DFT results

We ran r²SCAN+U+rVV10 on NiPt₂F₁₁ (Ibam) and found that its mean Bader basin volume (Ni) is 9.6 Å³, its mean Bader basin volume (Pt) is 11.7 Å³ and its mean Bader basin volume (F) is 13.0 Å³.
When Sr3Rh2Ge7 (Cmmm) is calculated with r²SCAN, the mean Bader basin volume (Sr) is 18.0 Å³, the mean Bader basin volume (Rh) is 21.7 Å³ and the mean Bader basin volume (Ge) is 22.9 Å³.
When Hf₆PdC₄ (Cmcm) is calculated with r²SCAN, the mean Bader basin volume (Hf) is 12.9 Å³, the mean Bader basin volume (Pd) is 25.2 Å³ and the mean Bader basin volume (C) is 14.3 Å³.
When Y₅GaS₅ (C2/m) is calculated with r²SCAN, the mean Bader basin volume (Y) is 15.3 Å³, the mean Bader basin volume (Ga) is 32.6 Å³ and the mean Bader basin volume (S) is 31.2 Å³.
We ran r²SCAN+rVV10 on Ba2CdSe3 (Pnma) and found that its mean Bader basin volume (Ba) is 27.8 Å³, its mean Bader basin volume (Cd) is 20.4 Å³ and its mean Bader basin volume (Se) is 36.7 Å³.
When CsKIrF₆ (P312) is calculated with r²SCAN, the mean Bader basin volume (Cs) is 38.1 Å³, the mean Bader basin volume (K) is 19.9 Å³, the mean Bader basin volume (Ir) is 12.4 Å³ and the mean Bader basin volume (F) is 16.9 Å³.
When Cs₂TlMoBr₆ (Fm3̄m) is calculated with r²SCAN+U+rVV10, the mean Bader basin volume (Cs) is 42.7 Å³, the mean Bader basin volume (Tl) is 28.1 Å³, the mean Bader basin volume (Mo) is 15.2 Å³ and the mean Bader basin volume (Br) is 39.8 Å³.
When Ti4GaAs (P4/mcc) is calculated with r²SCAN, the mean Bader basin volume (Ti) is 13.9 Å³, the mean Bader basin volume (Ga) is 20.5 Å³ and the mean Bader basin volume (As) is 20.7 Å³.
When CaScB₄ (P6/mmm) is calculated with r²SCAN, the mean Bader basin volume (Ca) is 11.9 Å³, the mean Bader basin volume (Sc) is 9.2 Å³ and the mean Bader basin volume (B) is 11.3 Å³.
We ran r²SCAN on Zr₂Fe₂Ni₅ (C2/m) and found that its mean Bader basin volume (Zr) is 13.2 Å³, its mean Bader basin volume (Fe) is 12.1 Å³ and its mean Bader basin volume (Ni) is 13.5 Å³.
We ran r²SCAN on UPdSn (P63/mmc) and found that its mean Bader basin volume (U) is 21.0 Å³, its mean Bader basin volume (Pd) is 20.3 Å³ and its mean Bader basin volume (Sn) is 21.4 Å³.
We ran r²SCAN on V₅Pd (Cmmm) and found that its mean Bader basin volume (V) is 12.4 Å³ and its mean Bader basin volume (Pd) is 19.4 Å³.
We ran r²SCAN on Mg₂NbRh₄In (P4/mmm) and found that its mean Bader basin volume (Mg) is 5.1 Å³, its mean Bader basin volume (Nb) is 13.2 Å³, its mean Bader basin volume (Rh) is 20.9 Å³ and its mean Bader basin volume (In) is 16.2 Å³.
We ran r²SCAN on U₂O₂Te (I4/mmm) and found that its mean Bader basin volume (U) is 20.6 Å³, its mean Bader basin volume (O) is 12.3 Å³ and its mean Bader basin volume (Te) is 36.6 Å³.
We ran r²SCAN on Sr₃Pd₇In₂ (R3̄m) and found that its mean Bader basin volume (Sr) is 18.9 Å³, its mean Bader basin volume (Pd) is 22.2 Å³ and its mean Bader basin volume (In) is 18.6 Å³.
We ran r²SCAN on Mg₂In₃Sn₃ (Pmmm) and found that its mean Bader basin volume (Mg) is 8.5 Å³, its mean Bader basin volume (In) is 27.5 Å³ and its mean Bader basin volume (Sn) is 33.5 Å³.
We ran r²SCAN+rVV10 on Cs₂Te₂ (Pbam) and found that its mean Bader basin volume (Cs) is 37.3 Å³ and its mean Bader basin volume (Te) is 50.2 Å³.
We ran r²SCAN on Ti₂MnIr₂AuAl₂ (P4̄m2) and found that its mean Bader basin volume (Ti) is 9.0 Å³, its mean Bader basin volume (Mn) is 14.4 Å³, its mean Bader basin volume (Ir) is 24.7 Å³, its mean Bader basin volume (Au) is 20.8 Å³ and its mean Bader basin volume (Al) is 5.8 Å³.
When Na₂Ca₃US₆ (C2/m) is calculated with r²SCAN, the mean Bader basin volume (Na) is 9.1 Å³, the mean Bader basin volume (Ca) is 13.4 Å³, the mean Bader basin volume (U) is 19.8 Å³ and the mean Bader basin volume (S) is 32.9 Å³.
When V₅Zn₂Ga₂ (C2/m) is calculated with r²SCAN, the mean Bader basin volume (V) is 12.5 Å³, the mean Bader basin volume (Zn) is 15.2 Å³ and the mean Bader basin volume (Ga) is 17.1 Å³.
We ran r²SCAN on CaY₂Sn₂ (P4/mbm) and found that its mean Bader basin volume (Y) is 22.3 Å³, its mean Bader basin volume (Ca) is 15.5 Å³ and its mean Bader basin volume (Sn) is 41.5 Å³.
When TlSO₃F (Pnma) is calculated with r²SCAN, the mean Bader basin volume (Tl) is 29.0 Å³, the mean Bader basin volume (S) is 3.8 Å³, the mean Bader basin volume (O) is 16.6 Å³ and the mean Bader basin volume (F) is 14.7 Å³.
When Ca₂CuSn₃ (Pmm2) is calculated with r²SCAN, the mean Bader basin volume (Ca) is 16.0 Å³, the mean Bader basin volume (Cu) is 22.6 Å³ and the mean Bader basin volume (Sn) is 36.0 Å³.
When ZrPdZn₄ (P6/mmm) is calculated with r²SCAN, the mean Bader basin volume (Zr) is 14.8 Å³, the mean Bader basin volume (Pd) is 18.7 Å³ and the mean Bader basin volume (Zn) is 14.7 Å³.